Calculated properties

Task: estimate the PBEsol on r2SCAN+rVV10 geometries result for a freestanding (-111)-oriented monoclinic HfO2 (P21/c) thin film with a thickness of 6 cation layers (double-sided H2O adsorption, 2 per side per 44 Å² cell) (remark: the same calculation in r2SCAN+rVV10 missed its lab check).
Answer: E_surf (mean of both faces, relative to the crystal and free H2O at 0 K) 0.2 J m⁻² and ΔE_ads per H2O vs. the bare slab (exothermic if negative) -1.370 eV